With LDA, we obtain for layered hexagonal (held flat) GaN with As on 8.33% of the anion sites (supercell of Ga₄₈N₄₄As₄, σ_ij = 0 for all components) (remark: not checked against measurements) an energy relative to the wurtzite phase of 528.5 meV per formula unit.

With PBEsol, we obtain for rock-salt Al₀.₆₇Sc₀.₃₃N co-doped with 4.17 at.% Ca and 4.17 at.% Si (cation basis) (zero stress, one Al₂₈Sc₁₆Si₂Ca₂N₄₈ special quasirandom structure (SQS)) (remark: the same calculation in r2SCAN+rVV10 missed its lab check) an energy relative to the wurtzite phase of 62.8 meV per formula unit.

Calculations on layered hexagonal (held flat) ZnO with Be on 8.33% of the cation sites (stress-free, one quasi-random Zn44Be4O48 cell) with r2SCAN (remark: not checked against measurements) yield an energy relative to the wurtzite phase of 146.6 meV per formula unit.

With PBEsol, we obtain for Li-Sc codoped zincblende ZnO with 25% and 25% of the cations replaced, respectively (zero stress, one Zn₂₄Li₁₂Sc₁₂O₄₈ special quasirandom structure (SQS)) (remark: not checked against measurements) an energy relative to the wurtzite phase of 54.0 meV per formula unit.

Calculations on layered hexagonal (held flat) AlN with Zn on 8.33% of the cation sites and Zr on 8.33% of the cation sites (stress-free, one quasi-random Al40Zn4Zr4N48 cell) with HSE06 on r2SCAN+rVV10 geometries (remark: not checked against measurements) yield an energy relative to the wurtzite phase of 185.0 meV per formula unit.

Calculations on zinc blende AlN with Er on 4.17% of the cation sites (stress-free, one quasi-random Al46Er2N48 cell) with LDA (remark: not checked against measurements) yield an energy relative to the wurtzite phase of 51.7 meV per formula unit.

Calculations on planar-constrained hexagonal h-AlN with 4.17% of the cations replaced by Mg and 4.17% by Ti (zero stress, one Al₄₄Mg₂Ti₂N₄₈ special quasirandom structure (SQS)) with r2SCAN+rVV10 (remark: not checked against measurements) yield an energy relative to the wurtzite phase of 175.9 meV per formula unit.

With LDA, we obtain for ZB AlN containing 8.33% boron (cation basis) (zero stress, one Al₄₄B₄N₄₈ special quasirandom structure (SQS)) (remark: not checked against measurements) an energy relative to the wurtzite phase of 53.7 meV per formula unit.

Calculations on layered hexagonal (held flat) AlN with Zn on 25% of the cation sites and Si on 25% of the cation sites (stress-free, one quasi-random Al24Zn12Si12N48 cell) with r2SCAN+rVV10 (remark: not checked against measurements) yield an energy relative to the wurtzite phase of 392.8 meV per formula unit.

With r2SCAN+rVV10, we obtain for rock-salt AlN doped with 8.33 at.% La (cation basis) (zero stress, one Al₄₄La₄N₄₈ special quasirandom structure (SQS)) (remark: this method missed its lab check) an energy relative to the wurtzite phase of 436.3 meV per formula unit.

Calculations on zinc blende GaN with Ca on 12.5% of the cation sites and Si on 12.5% of the cation sites (stress-free, one quasi-random Ga36Ca6Si6N48 cell) with r2SCAN+rVV10 (remark: not checked against measurements) yield an energy relative to the wurtzite phase of -4.1 meV per formula unit.

With r2SCAN, we obtain for zinc blende Al0.67Sc0.33N with Mg on 8.33% of the cation sites and O on 8.33% of the anion sites (stress-free, one quasi-random Al28Sc16Mg4N44O4 cell) (remark: not checked against measurements) an energy relative to the wurtzite phase of 116.4 meV per formula unit.

Calculations on ZB Al₀.₈₃Sc₀.₁₇N containing 8.33% yttrium (cation basis) (zero stress, one Al₃₆Sc₈Y₄N₄₈ special quasirandom structure (SQS)) with LDA (remark: not checked against measurements) yield an energy relative to the wurtzite phase of 88.2 meV per formula unit.

With HSE06 on r2SCAN+rVV10 geometries, we obtain for rock-salt AlN co-doped with 12.5 at.% Ca and 12.5 at.% Zr (cation basis) (zero stress, one Al₃₆Ca₆Zr₆N₄₈ special quasirandom structure (SQS)) (remark: the same calculation in r2SCAN+rVV10 missed its lab check) an energy relative to the wurtzite phase of 258.6 meV per formula unit.

Calculations on Ca-Zr codoped zincblende GaN with 4.17% and 4.17% of the cations replaced, respectively (zero stress, one Ga₄₄Ca₂Zr₂N₄₈ special quasirandom structure (SQS)) with r2SCAN (remark: not checked against measurements) yield an energy relative to the wurtzite phase of 34.8 meV per formula unit.

With PBEsol, we obtain for rock-salt Al₀.₈₃Sc₀.₁₇N doped with 2.08 at.% In (cation basis) (zero stress, one Al₃₉Sc₈InN₄₈ special quasirandom structure (SQS)) (remark: the same calculation in r2SCAN+rVV10 missed its lab check) an energy relative to the wurtzite phase of 142.0 meV per formula unit.

With PBEsol, we obtain for Li-V codoped zincblende AlN with 4.17% and 4.17% of the cations replaced, respectively (zero stress, one Al₄₄Li₂V₂N₄₈ special quasirandom structure (SQS)) (remark: not checked against measurements; a structure has almost no gap, so the k-mesh may be too coarse) an energy relative to the wurtzite phase of 72.9 meV per formula unit.

Calculations on Sc-doped layered hexagonal AlN (12.5% of cation sites, layers held flat) (zero stress, one Al₄₂Sc₆N₄₈ special quasirandom structure (SQS)) with r2SCAN+rVV10 (remark: not checked against measurements) yield an energy relative to the wurtzite phase of 154.9 meV per formula unit.

Calculations on layered hexagonal (held flat) Al0.67Sc0.33N with Ca on 4.17% of the cation sites and O on 4.17% of the anion sites (stress-free, one quasi-random Al30Sc16Ca2N46O2 cell) with r2SCAN (remark: not checked against measurements) yield an energy relative to the wurtzite phase of 97.3 meV per formula unit.

With r2SCAN, we obtain for Mg-Hf codoped zincblende GaN with 16.7% and 16.7% of the cations replaced, respectively (zero stress, one Ga₃₂Mg₈Hf₈N₄₈ special quasirandom structure (SQS)) (remark: not checked against measurements) an energy relative to the wurtzite phase of 26.1 meV per formula unit.

With r2SCAN, we obtain for Ga-doped layered hexagonal Al₀.₈₃Sc₀.₁₇N (50% of cation sites, layers held flat) (zero stress, one Ga₂₄Al₁₆Sc₈N₄₈ special quasirandom structure (SQS)) (remark: not checked against measurements) an energy relative to the wurtzite phase of 295.6 meV per formula unit.

With HSE06 on r2SCAN+rVV10 geometries, we obtain for rock salt GaN with Zn on 4.17% of the cation sites and Nb on 2.08% of the cation sites (stress-free, one quasi-random Ga45Zn2NbN48 cell) (remark: the same calculation in r2SCAN+rVV10 missed its lab check) an energy relative to the wurtzite phase of 895.0 meV per formula unit.

With PBEsol, we obtain for layered hexagonal AlN, held flat, with Si substituted on 12.5% of cation sites and 4.17% of cation sites left vacant for charge compensation (zero stress, one Al₄₀Si₆N₄₈ special quasirandom structure (SQS)) (remark: not checked against measurements) an energy relative to the wurtzite phase of 184.5 meV per formula unit.

With PBEsol, we obtain for planar-constrained hexagonal h-GaN with 16.7% of the cations replaced by Ca and 8.33% by Ta (zero stress, one Ga₃₆Ca₈Ta₄N₄₈ special quasirandom structure (SQS)) (remark: not checked against measurements) an energy relative to the wurtzite phase of 295.4 meV per formula unit.

Calculations on layered hexagonal Al₀.₇₅Sc₀.₂₅N kept flat, O substituting on 6.25% of the anion sites, with vacancies on 2.08% of the cation sites compensating (zero stress, one Al₃₅Sc₁₂N₄₅O₃ special quasirandom structure (SQS)) with LDA (remark: not checked against measurements) yield an energy relative to the wurtzite phase of 74.4 meV per formula unit.

With LDA, we obtain for zinc blende AlN with Sr on 4.17% of the cation sites and Sn on 4.17% of the cation sites (stress-free, one quasi-random Al44Sr2Sn2N48 cell) (remark: not checked against measurements) an energy relative to the wurtzite phase of 58.5 meV per formula unit.

Calculations on layered hexagonal Al₀.₇₅Sc₀.₂₅N, held flat, with Ge substituted on 18.8% of cation sites and 6.25% of cation sites left vacant for charge compensation (zero stress, one Al₂₄Sc₁₂Ge₉N₄₈ special quasirandom structure (SQS)) with r2SCAN+rVV10 (remark: not checked against measurements) yield an energy relative to the wurtzite phase of 156.9 meV per formula unit.

With PBEsol, we obtain for rock salt AlN with Mg on 25% of the cation sites and Si on 25% of the cation sites (stress-free, one quasi-random Al24Mg12Si12N48 cell) (remark: the same calculation in r2SCAN+rVV10 missed its lab check) an energy relative to the wurtzite phase of 238.4 meV per formula unit.

With HSE06 on r2SCAN+rVV10 geometries, we obtain for Ga-doped layered hexagonal Al₀.₇₅Sc₀.₂₅N (25% of cation sites, layers held flat) (zero stress, one Al₂₄Sc₁₂Ga₁₂N₄₈ special quasirandom structure (SQS)) (remark: not checked against measurements) an energy relative to the wurtzite phase of 187.4 meV per formula unit.

Calculations on rock-salt GaN doped with 20.8 at.% Sc (cation basis) (zero stress, one Ga₃₈Sc₁₀N₄₈ special quasirandom structure (SQS)) with LDA (remark: the same calculation in r2SCAN+rVV10 missed its lab check) yield an energy relative to the wurtzite phase of 505.0 meV per formula unit.

With r2SCAN+rVV10, we obtain for ZB GaN containing 50% scandium (cation basis) (zero stress, one Ga₂₄Sc₂₄N₄₈ special quasirandom structure (SQS)) (remark: not checked against measurements) an energy relative to the wurtzite phase of 30.0 meV per formula unit.

With PBEsol, we obtain for planar-constrained hexagonal h-GaN with 8.33% of the cations replaced by Zn and 8.33% by Si (zero stress, one Ga₄₀Zn₄Si₄N₄₈ special quasirandom structure (SQS)) (remark: not checked against measurements) an energy relative to the wurtzite phase of 433.3 meV per formula unit.